First-principles data

NbVI6 (P-31m)
functional: mBEEF
net magnetization: 0.25 μB per atom

Cs2ReF6 (P-3m1), -1.5% biaxial strain in the (0001) plane
functional: HSE
net magnetization: 0.33 μB per atom

Mn4PtPd2Ni3 (P4mm)
functional: DFT-LDA
net magnetization: 1.63 μB per atom

CaCo2Ge2 (I4/mmm), on the lattice of CaCo2Sn2
functional: HSE
remark: doubtful: the cell isn't fully relaxed
net magnetization: 0.75 μB per atom

MnPtPd2 (P4/mmm)
functional: rMS-RPBEl
net magnetization: 1.12 μB per atom

Fe11Si (Cmmm), spins ferromagnetic
functional: GGA-PBEsol
net magnetization: 1.85 μB per atom

TiCo4Ga3 (Pmmm), on the lattice of MnCo4Ga3
functional: GGA-PBEsol
net magnetization: 0.08 μB per atom

ordered VPtS3Te0.5Se0.5 (P1), spins ferromagnetic
functional: r²SCAN+D3(BJ)
net magnetization: 0.17 μB per atom

RuCo3 (P-6m2)
functional: OFR2
net magnetization: 1.06 μB per atom

CaMn2Sn2 (I4/mmm)
functional: r²SCAN-L
remark: not the ground state
net magnetization: 1.06 μB per atom

CdCr2VO6 (R3), R3 order with 12% unlike pairs
functional: SOGGA11
net magnetization: 0.70 μB per atom

Mg2MnCl6 (C2/m), spins alternating (010) planes
functional: HSE
net magnetization: 0.00 μB per atom

Zr2FeAl3 (R-3m), spins up-up-down-down
functional: r²SCAN
net magnetization: 0.00 μB per atom

CrPd3 (I4/mmm), -0.8% biaxial strain in the (001) plane
functional: WC
net magnetization: 0.67 μB per atom

Mn6Si (R-3m)
functional: DFT-LDA
net magnetization: 0.51 μB per atom

Fe3Pt12Cu (P4/mmm)
functional: HSE
remark: not the ground state
net magnetization: 1.03 μB per atom

K2MoOCl5 (I4mm)
functional: HLE17
net magnetization: 0.11 μB per atom

CuMoO4 (Cmcm)
functional: GGA-PBEsol
net magnetization: 0.17 μB per atom

CoFe5 (Amm2), +0.8% uniaxial strain along [100]
functional: HSE
net magnetization: 2.63 μB per atom

RuIr4Ni5 (P3m1)
functional: DFT-LDA
net magnetization: 0.20 μB per atom

scheelite-type SmAsO4
functional: r²SCANh
net magnetization: 0.83 μB per atom

ZrPt5Co2 (I4/mmm), spins alternating (110) planes
functional: HSE12s
net magnetization: 0.00 μB per atom

V5Ge3 (P63/mcm)
functional: r²SCAN
remark: doubtful
net magnetization: 0.29 μB per atom

RbCoGaF6 (P-31c)
functional: WC
net magnetization: 0.33 μB per atom